compound & case & functional & remark & EA [eV] \\
\hline
Bi2InSbTe6 & sheet & DFT (PBEsol) & doubtful & 4.80 \\